{"formula": "orthorhombic HfZrCuSi₄", "sg": "Cmcm, No. 63", "xc": "HISS", "computed band gap Eg [eV]": 0.00}
{"formula": "Mg2C", "sg": "Fm-3m", "case": "(111) surface, 9.4 Å film", "xc": "PBEsol", "computed band gap Eg [eV]": 0.61}
{"formula": "GdCuS2", "sg": "P21/c", "case": "(110) surface, 9.3 Å film", "xc": "HSE12s", "computed band gap Eg [eV]": 2.23}
{"formula": "(100)-oriented tetragonal CaPd₂In₇ surface", "sg": "I4/mmm, No. 139", "case": "4.6 Å film", "xc": "rev-vdW-DF2", "computed band gap Eg [eV]": 0.00}